Formula & Symmetry & Case & Functional & Remark & Result \\
\hline
ZrTi2Se6 & R-3 & +4.5% biaxial strain in the (0001) plane & r²SCAN+D3(BJ) & - & unit-cell edge length a 6.566 Å; c 17.77 Å; crystallographic density D$_{x}$ 4.962 g/cm^3; mean NN distance 2.609 Å; shortest Se–X distance (X in the first shell) 2.597 Å; longest center-to-vertex distance in the Se coordination polyhedron 2.704 Å \\
InBiTa$_{2}$O$_{8}$ & P-1, triclinic & -1.6% biaxial strain parallel to (001) & hybrid DFT (HSE06) & - & calculated band gap E$_{g}$ 4.50 eV \\
ordered In$_{0.75}$Ga$_{0.25}$Te$_{0.25}$S$_{0.75}$ & Pm, monoclinic & - & PET-MAD-S 1.6 (machine-learned potential) & - & G$_{Hill}$ 17.13 GPa; modulus of elasticity (Hill average) 41.98 GPa; ν$_{VRH}$ 0.225; longitudinal wave velocity of the polycrystalline aggregate 3.079 km s⁻¹; polycrystalline transverse sound velocity 1.833 km s⁻¹; elastic-constant Debye temperature T$_{D}$ 204.0 K \\
CdMgS2 & R3m & - & DFT (r2SCAN) & without LO-TO splitting & maximum zone-center phonon frequency (no LO-TO splitting) 376 cm-1 \\
ScTiCo4 & F-43m & - & PET-OMat-S (machine-learned potential) & - & G$_{Hill}$ 63.79 GPa; modulus of elasticity (Hill average) 163.3 GPa; single-crystal elastic constant C11 192.4 GPa; single-crystal elastic constant C12 89.10 GPa; single-crystal elastic constant C44 73.46 GPa; ν$_{VRH}$ 0.280 \\
ordered BeCd$_{0.5}$Hg$_{0.5}$Se$_{2}$ & I-4, tetragonal & - & DFT (PBEsol) & - & single-crystal elastic constant C13 50.78 GPa; single-crystal elastic constant C33 80.39 GPa; single-crystal elastic constant C44 37.29 GPa; ν$_{VRH}$ 0.304; longitudinal wave velocity of the polycrystalline aggregate 4.076 km s⁻¹; polycrystalline transverse sound velocity 2.162 km s⁻¹ \\
BaPt$_{4}$Ga & F-43m, cubic & - & PET-OMat-S (machine-learned potential) & without LO-TO splitting & maximum zone-center phonon frequency (no LO-TO splitting) 184 cm-1 \\
ordered In$_{0.5}$Ga$_{0.5}$Y$_{2}$P$_{3}$ & Cm, monoclinic & - & DFT (r2SCAN) & doubtful & E$_{f}$ -1.06 eV/atom \\